Zn2BiSb3 [P4_1], temperature: 600, bands: hse06, carriers: electrons, doping: 19 by AMSET without the carriers' screening of phonons (r²SCAN's bands fitted to HSE06's, with spin-orbit coupling) → rate at which polar phonons scatter electrons in the pure crystal at 600 K 14.8 per ps, Seebeck coefficient with 10¹⁹ electrons per cm³ at 600 K by AMSET -467 μV/K
Sc3TaN4 [Pm-3m] by DFT-r2SCAN → shear modulus 191 GPa, Young's modulus 457 GPa